Formula & Case & Method & Remark & Mean ICOHP of the intact back bonds to Ge before the modification (lifted surface Ge bonded to 3 H of the added atoms) [eV] & Mean ICOHP of the intact back bonds to Ge after the modification (lifted surface Ge bonded to 3 H of the added atoms) [eV] \\
\hline
H-terminated Ge(111) (one H per top Ge atom) with 4.8 H per nm² additionally adsorbed & lateral cell area of 1.25 nm² & r²SCAN+rVV10 & a rebuilt layer, which a real surface needn't reach; from a provisional projection & -5.29 & -5.33 \\